{"formula": "elementary step HCOOH* → HCOO* + H* on Rh(111) precovered with 1.3 cyclopentadienyl groups per nm²", "case": "in-plane cell area 1.57 nm²", "xc": "optB88-vdW//rev-vdW-DF2", "remark": "not checked against measurements", "ΔE_rxn (species adsorbed separately) [eV]": -0.79}
{"formula": "amorphous InGaZnO_x (In/Ga/Zn molar ratio 5/1/6)", "case": "O atom (bonded to 1 In and 2 Zn; to 1 In, 1 Ga and 2 Zn without the defect; 3.86 Å from the defect) at interstitial H (charge +1; as a hydroxyl; nearest metals In at 2.6 Å, Zn at 2.7 Å, In at 2.8 Å, In at 2.8 Å and Ga at 2.9 Å)", "xc": "r²SCAN", "remark": "such values missed their lab check; a learned potential made the glass", "¹⁷O quadrupolar coupling constant C_Q [MHz]": 5.29, "EFG asymmetry parameter η": 0.44}